Simulation summary

Q: What does r2SCAN+rVV10 give for LiCl (100) (Fm-3m) on top of Na2Te (111) (Fm-3m)?
A: The work per unit area to separate the interface into two free surfaces is 0.227 J/m^2, the minimum atom–atom distance between film and substrate is 2.69 Å and the interface dipole barrier is 0.284 eV.

Q: What does r2SCAN+rVV10 give for YScO3 (100) (Pnma) on top of BaTiO3 (010) (Amm2), lattice match 2?
A: The work per unit area to separate the interface into two free surfaces is 2.54 J/m^2, the minimum atom–atom distance between film and substrate is 2.05 Å and the interface dipole barrier is 0.0473 eV.